[r²SCAN] CsNa₂NpI₈ (P2/m, no. 10), neptunium-237 Mössbauer spectra: Np Mössbauer isomer shift with respect to NpAl₂ = 3 mm/s